Calculated properties

crystal & system & theory & net spin on the atom (in its Voronoi cell) [electrons] \\
\hline
m-hafnium oxide & Se$_\text{O}$, charge -1, spin 1/2, on the O site with 3 Hf at a mean 2.08 Å, about C1 symmetry, nucleus: Se with 4 Hf at 2.45 to 2.96 Å and 3 O at 2.66 to 2.78 Å, part of the defect, 2.47 Å from the atom with the most spin & r²SCAN on HSE06 geometries & 0.011 \\